* O vacancy near the interface of an amorphous HfO<sub>2</sub> layer on a WS<sub>2</sub> monolayer, at a depth of 4.3 Å in amorphous HfO<sub>2</sub> from interface 2, 4-fold coordinated by Hf: HSE06+D3(BJ) (remark: one site in one model; one charge is only metastable; this method missed its lab check) ε<sub>vert</sub>(0 → +1) − E<sub>VBM</sub>(monolayer WS<sub>2</sub>) 1.66 eV, E<sub>relax</sub> after vertical transition (0 → +1) 0.92 eV, ΔQ = (Σ m<sub>i</sub> ΔR_i²)^½ between charge states +1 and 0 2.8 amu^½ Å